Sr2HfO4 (Pbam, No. 55)
functional: DFT (r2SCAN)
compression modulus: 122 GPa

Er3Pd2CuIn3 (P-62m, No. 189)
functional: r2SCAN+rVV10
compression modulus: 100 GPa

Mg4CdS5 (I-4m2, No. 119)
functional: DFT (r2SCAN)
compression modulus: 60 GPa

ZnBe2Te3 (Imm2, No. 44)
functional: r2SCAN+rVV10
compression modulus: 58 GPa

La4SiO2 (R-3m, No. 166)
functional: r2SCAN+rVV10
compression modulus: 66 GPa

Ti2AlB2 (P-6m2, No. 187)
functional: DFT (r2SCAN)
compression modulus: 166 GPa

Ti4MoC5 (P6_3/mmc, No. 194)
functional: DFT (r2SCAN)
compression modulus: 284 GPa

La2CCl (R-3m, No. 166)
functional: DFT (r2SCAN)
compression modulus: 68 GPa

beta-germanium nitride (P6_3/m, No. 176)
functional: DFT (r2SCAN)
compression modulus: 199 GPa
experiment: bulk modulus = 218 GPa (β)

Co7Ni3 (Amm2, No. 38)
functional: DFT (PBEsol)
compression modulus: 239 GPa

Ba2Mn2O5 (Ama2)
functional: r2SCAN+U
compression modulus: 97 GPa

Ti4Al2ON (P-3m1, No. 164)
functional: DFT (r2SCAN)
compression modulus: 167 GPa

cuprite (cuprous oxide)
functional: DFT (r2SCAN)
compression modulus: 127 GPa
experiment: bulk modulus = 111.96 GPa (298 K, adiabatic)

BiZrO4 (P-1, No. 2)
functional: r2SCAN+rVV10
compression modulus: 152 GPa

defect chalcopyrite zinc aluminum telluride
functional: DFT (r2SCAN)
compression modulus: 35 GPa

As4SeS2 (R-3m, No. 166)
functional: r2SCAN+rVV10
compression modulus: 35 GPa